Computed values

optB88-vdW//rev-vdW-DF2 gives Si2H6 on the Co/Si-terminated (100) surface of CoSi at an initial PF3 coverage of 4.3 nm⁻² (1.17 nm² cell) (remark: the same calculation in rev-vdW-DF2 missed its lab check on clean surfaces; an adsorbed state may be short-lived; it may split as it lands) an adsorption energy relative to that on the clean surface (positive = destabilized) of 0.88 eV.